C2Cl4N3As (#63)
functional: HISS
theoretical smallest direct gap: 4.822 eV

Mg2SnHg2S5 (#160)
functional: revTPSS
DOS within ~0.2 eV of EF: 0.146 states/eV per atom

MoWSb3 (#8), pressurized to 4 GPa
functional: SCAN
DOS within ~0.2 eV of EF: 0.395 states/eV per atom

MgHg4Se2Te3 (#12)
functional: r2SCAN
theoretical band gap: 0.00 eV

MgSn2ZnO4 (Imm2)
functional: HSE06+D3
unit-cell edge length a: 5.446 Å
lattice parameter b: 5.532 Å
c-axis lattice parameter: 8.846 Å
mass density: 4.874 g cm⁻³
mean NN distance: 2.043 Å

Al3VC2P2 (#164), in the unit cell of Ti3VC2P2
functional: r2SCAN+SOC
DOS within ~0.4 eV of EF: 0.331 states/eV per atom

IrNi3Pt6Al2 (P3m1)
functional: LDA
remark: doubtful: it includes the strain energy of another functional's geometry
formation energy from the elements: -0.22 eV/atom

FeNi2Sb (#225)
functional: PET-OMat-S (machine-learned potential)
remark: not the ground state; without LO-TO splitting
top zone-centre optical mode: 187 cm^-1

Cs2Na2Mg4Sb3As (I4mm)
functional: LDA
conduction-band effective mass: 0.11 m₀

MnZrF6 (R-3)
functional: LDA
net spin moment: 0.62 μB per atom

CaZrPb2O6 (#216), in the unit cell of CaTiPb2O6
functional: r2SCAN
median optical transition energy: 7.212 eV

Nb5Sb (#65)
functional: LDA
DOS within ~0.2 eV of EF: 0.846 states/eV per atom